| formula | symmetry | theory | remark | energy of mixing from Fe6BGe2 and Fe6BSi2 in the P-62m structure [meV/atom] |
|---|---|---|---|---|
| Fe$_6$BSiGe | P$\bar{6}$, no. 174 | r2SCAN-L | doubtful: it includes the strain energy of another functional's geometry | -1.031 |